Formula  Symmetry  Method  min ω$_{opt}$(Γ) (r2SCAN, < 0 if imaginary) [cm-1]  Highest zone-centre mode frequency from r²SCAN, neglecting LO–TO splitting [cm-1]  Lowest cell-doubling phonon frequency (r2SCAN, negative if imaginary) [cm-1]  r2SCAN imaginary soft-mode frequency (most negative value, 0 if none) [cm-1]  Highest phonon frequency calculated with r2SCAN [cm-1]  Phonon DOS centroid (r2SCAN) [cm-1]
ScRuP  P-62m  r2SCAN, harmonic  124  376  7  0  416  237
potassium platinum arsenide (K$_{2}$PtAs$_{2}$)  Cmcm, No. 63  r2SCAN, harmonic  25  290  23  0  291  117